{"compound": "intermetallic MgCdPt₂In₂", "space_group": "P-4m2", "method": "HSEsol", "lowest zone-center optical phonon frequency (negative if imaginary) [1/cm]": 75.47}